- diamond (carbon), substitutional Mg impurity adjacent to a substitutional Be impurity, charge -1, spin 1/2, about Cs symmetry, nucleus: C with 4 C at 1.53 to 1.55 Å, 2.38 Å from the atom with the most spin, mean of 2 alike: r2SCAN on HSE06 geometries (remark: in a test radical the isotropic part was over 25% off the all-electron value) A$_{iso}$(¹³C) 28.6 MHz, dipolar ¹³C hyperfine coupling constant T (A∥ = a$_{iso}$ + 2T) 4.77 MHz
- ferroelectric orthorhombic (Pca2_1) Hf$_{0.5}$Zr$_{0.5}$O$_{2}$(111) sandwiched between short-circuited Ir(111) electrodes, 6 cation planes thick, ordered alloy, fcc Ir strained to fit the film, abrupt single-domain model, polarization counted from cubic fluorite, with 1/2 F added for each outermost cation at its top interface: TASK on r2SCAN+rVV10 geometries (remark: not checked against measurements; such voltages were far off in lab checks, mostly with the wrong sign) built-in potential difference at zero D field (electron SBH, top minus bottom) 0.16 V